RPBE gives Ni₂Ga₃ (space group P3̄m1) a RPBE ΔE_ads(*H) of -0.01 eV and a RPBE Ead(OH) of 0.06 eV.
RPBE predicts that the (110) LaNiAsO surface (space group P4/nmm) has a RPBE ΔE_ads(*H) of -0.14 eV.